First-principles data

When Ag2Ta8O21 (C2/m) is calculated with SevenNet-l3i5 (machine-learned potential), the lowest optical-branch frequency at the BZ center (negative for an imaginary mode) is 37.75 1/cm.